First-principles data

Crystal; Space group; Theory; Cell volume per atom [Å³/atom]
GaB3N3P; P3m1; r²SCAN+rVV10; 8.7